Calculated properties

PET-MAD-S 1.6 (machine-learned potential) run on YSc2InN4 (P-42m) finished: shear modulus (Hill average) = 41.01 GPa, Young's modulus (Hill average) = 111.2 GPa, highest zone-centre vibration of the computed cell = 600.6 cm⁻¹, energy of mixing from YSc3N4 and YIn3N4 in the P-43m structure = -12.23 meV/atom, Poisson's ratio (Hill average) = 0.356, longitudinal speed of sound in a polycrystal = 6.305 km/s